Calculated properties

Q: What does PBEsol give for the (110) surface of WGeSi in I4mm (18.4 Å film)?
A: The work function is 4.42 eV.

Task: estimate the PBEsol result for the TaAs (110) surface in I4_1md (thickness t = 3.6 Å).
Answer: work function 4.35 eV

Task: estimate the revPBE result for a sheet of TaSnTe4 in P2/m (2 layers).
Answer: work function 4.83 eV

Task: estimate the optB88-vdW result for a (010)-oriented slab of Cu2Al3 (≈9-Å-thick layer, film plane {331} in the underlying cubic frame, outermost Al exchanged for Sn).
Answer: work function 4.18 eV

Q: What does PBE give for the PtAs (11-20) surface in P6_3/mmc (thickness t = 5.8 Å)?
A: The work function is 5.04 eV.

Task: estimate the r2SCAN result for Nb substituting for W in a sheet of WSeTe (1 in 12) (remark: doubtful).
Answer: work function 5.14 eV

Task: estimate the PBE+D3(BJ) result for the SrAg2AlSb (100) surface in I4mm (thickness t = 8.9 Å).
Answer: work function 3.47 eV

Task: estimate the PBEsol result for a (100)-oriented slab of ThNi (approximately 14 Å thick).
Answer: work function 2.80 eV